Crystal & Case & Functional & Remark & Result \\
\hline
non-crystalline InGaZnO$_{4}$ formed by cooling at 3 kelvin per picosecond & Ga atom (bonded to 5 O at 1.87 to 2.07 Å), defect-free, quenched sample 4 & LAK on r²SCAN geometries & such values missed their lab check; a learned potential made the glass & ⁷¹Ga quadrupole coupling C_Q (eQV_zz/h) 8.1 MHz \\
gas-phase reaction Hf(CH3)2Cp2 + SiH(OSiH3)3 → Hf(Si(OSiH3)3)(CH3)2Cp + CpH & second reactant: a molecular model of a hydride; surface modeled: silica & PBE0-D3(BJ)//ωB97X-D3(BJ) & not checked against measurements & molar reaction enthalpy Δ$_{r}$H at T = 298 K 197.1 kJ mol⁻¹ \\
SiOCH, modeled as methylated amorphous SiO$_{2}$ with 2.8 Si-CH$_{3}$ and 1.4 OH per nm² & H2 adsorbed on a full inhibitor layer of hexafluoroacetylacetone (enol) (bound by Hhfac + OH* → C5HO2F6* + H2O; 0.7 per nm²), 1.45 nm² cell & transition-state theory on rev-vdW-DF2//r²SCAN+rVV10 & r2SCAN+rVV10 missed its lab check on layers' densities and losses; one patch of a glass that a learned potential made; the slab may have a lower form & log10 k$_{des}$ (k$_{des}$ in s⁻¹) for desorption of the intact molecule at 150 °C 12.6; log10 k$_{des}$ (k$_{des}$ in s⁻¹) for desorption of the intact molecule at 250 °C 12.5; log10 k$_{des}$ (k$_{des}$ in s⁻¹) for desorption of the intact molecule at 350 °C 12.5; log10 k$_{des}$ (k$_{des}$ in s⁻¹) for desorption of the intact molecule at 450 °C 12.4 \\
gas-phase dissociation GeCl3(SMe) → GeCl2(SMe) + Cl & - & B2GP-PLYP-D3(BJ)//ωB97X-D3(BJ) & not checked against measurements & bond strength (BDE, 0 K) 3.77 eV \\
amorphous Ga-Zn oxide (Ga:Zn = 1:2) & Zn atom (with a share of the trapped electrons; neighbours O at 1.95, 1.98 and 1.98 Å; nearest metal Zn at 2.59 Å; 2.32 Å from the defect) at interstitial H (charge -1; as a hydroxyl; nearest metals Zn at 2.3 Å, Zn at 2.4 Å, Ga at 2.6 Å, Ga at 2.6 Å and Ga at 2.9 Å) & DFT-r2SCAN & such values missed their lab check; a learned potential made the glass; metals trap two of the electrons, and in HSE06 such forms are almost never as stable as charge +1 & ⁶⁷Zn NQCC (C_Q) 18.1 MHz; η$_{Q}$ 0.56 \\
D023-Ga$_{3}$Zr & r2SCAN structure & r²SCAN+SOC & - & average Fermi velocity 9.14 ×10⁵ m/s \\
bare hexagonal La$_{2}$O$_{3}$(0001) surface & O atom (in CH3O; bonded to C, and to 3 La of the surface; accepting an H bond from O) of reacted MeOH (split into CH3O (on La) and H (on La and O)), coverage 0.83 per nm² & PBEsol ΔSCF on r²SCAN+rVV10 geometries & not checked against measurements; other products may be lower; a little less sure, as it converged slowly & O 1s core-level shift relative to O bonded to H and C in gas-phase methanol -3.98 eV \\
gas-phase reaction Cu(iPr-amd) → Cu + iPr-amd & iPr-amd: N,N'-diisopropylacetamidinato & PBE0-D3(BJ) & - & shortest Cu-N bond to the ligand that leaves, measured in the reactant before dissociation 1.995 Å; longest copper-nitrogen distance to the departing ligand in the reactant 2.003 Å; total bond order to the leaving ligand (Wiberg-Mayer analysis) 0.69; atoms-in-molecules (AIM) charge on the leaving ligand in the reactant -0.56 e; vertical bond dissociation energy, electronic energy only 280 kJ mol⁻¹ \\
I/Al(111) with 4.8 I atoms nm⁻² adsorbed on the originally clean surface & 0.83 nm² cell & r²SCAN+rVV10 & from a provisional projection & mean ICOHP of the intact Al–Al back bonds before modification, for surface Al bonded to 1 I of the added atoms -1.97 eV; average back-bond ICOHP to Al after surface modification (unbroken bonds, surface Al with 1 added I) -1.83 eV \\
an isolated pair of neutral Be and Sn atoms & lowest electronic state found, spin-unrestricted & scalar-relativistic r²SCAN & - & expectation value of S² at a separation of 0.4 Å 0.00; expectation value of S² at a separation of 0.45 Å 0.00; expectation value of S² at a separation of 0.5 Å 0.00; expectation value of S² at a separation of 0.6 Å 2.01; expectation value of S² at a separation of 0.7 Å 2.01; expectation value of S² at a separation of 0.8 Å 2.01 \\
one excess La atom in organosilicate low-k dielectric (SiCOH) with 1/4 of bridges as CH$_{2}$ & charge +2, mean over cells' lowest sites & DFT-r2SCAN & this method missed its lab check; the glass is a bond-switching model & separation of the lanthanum atom from its closest neighbor 2.52 Å \\
AlN (10$\bar{1}$0) face with all top aluminum sites singly occupied by OH and all top nitrogen sites singly occupied by hydrogen & C atom (in C6H18HfN3; bonded to 3 H and N; one of 6 alike) of the adsorbed product of the step O-H* + Hf(NMe2)4 → O-Hf(NMe2)3* + HNMe2, coverage 1.08 per nm² & r²SCAN on r²SCAN+rVV10 geometries & the surface is metastable, as it has a lower form; the product may have lower forms & ground-state QTAIM charge of C 0.41 e; atoms-in-molecules (AIM) charge on C with the core vacancy present and its charge counted -0.77 e; increase in the adsorbate's Bader electron population with the core hole (an overestimate of the charge transfer) 0.10; difference between the highest and lowest initial-state C 1s shifts of like atoms 0.33 eV \\
Cl-terminated Si(100)-(2×1) (one Cl per dimer atom) & surface Si atom (bonded to Cl and 2 Si, and to O of the adsorbate; 1.9 Å below the adsorbate-free surface's top heavy atom; one of 2 alike) beside reacted N2O (split into N2 (with no bond to the surface) and O (on Si)), coverage 0.85 per nm² & r²SCAN+rVV10 & other products may be lower & r(Si-Cl) 2.04 Å; Si-Si bond distance 2.35 Å; r(Si_surf–O_ads) 1.64 Å \\
hydroxyl-terminated α-Al$_{2}$O$_{3}$(0001), 15.3 bridging OH per nm² & reaction O-H* + SiMe3(NMe2) → O-SiMe3* + HNMe2 (first ligand exchange), 1.37 nm² cell & r²SCAN+rVV10 & this method missed its lab check on barriers; a higher saddle may lie on the way; a lower path may exist; includes a rearrangement after desorption; no saddle was found; the by-product is still bonded & overall barrier height, largest energy difference between any state and a later, higher one, counting desorption 2.01 eV \\
a-Al$_{2}$O$_{3}$/a-InGa$_{3}$Zn$_{2}$O$_{8}$ interface with a nearby oxygen vacancy & 1.2 Å into the amorphous Al2O3 from interface 1, at a site bonded to 2 Al + 1 Ga & DFT-HSE06 & one site in one model; one charge is only metastable; a nearby site is lower; a lower state of another sort isn't counted; includes a wider rearrangement of the stack; not converged with the cell's size; a lower structure may be missing; this method missed its lab check; includes rebonding & total mass-weighted displacement, +2/0 20.2 amu^½ Å \\
diffusion of the O self-interstitial along the (101) twin boundary in monoclinic ZrO2 & charge -2 & DFT-HSE06 & not checked against measurements; no finite-size charge correction & [010] migration barrier 0.74 eV; [$\bar{1}$01] migration barrier 0.57 eV; lowest activation energy for migration along the boundary minus that in the bulk 0.35 eV \\